Ga5FeY17GdO36 (Cm) was studied in r2SCAN, where its volume equals 13.3 Å³ per atom.